Calculated properties

1. Y2Te7 (Cmcm): r2SCAN spectral width of the hyperbolic region 2.03 eV, C* (CIE L*C*h) 23, perceptual lightness L* 78, CIE a* 6, b* 22, minimum ħω_p over polarizations 0.17 eV
2. YCoC (P4$_{2}$/mmc), (1 1 0)-oriented surface: r2SCAN WF 3.33 eV